First-principles data

- HfZrO4 (space group P21), Ba on Zr's site, an ordered alloy: DD-RSH-CAM (remark: this charge state isn't settled) distance between Ba and its nearest neighbor O in the -2 charge state 2.31 Å, distance of the Ba atom from the lattice site, charge -2 0.16 Å
- α-Ga2O3 (space group R-3c), Ba on Ga's site: HSE06 hybrid DFT (remark: this charge state isn't settled) distance between Ba and its nearest neighbor O in the -1 charge state 2.28 Å, distance of the Ba atom from the lattice site, charge -1 0.56 Å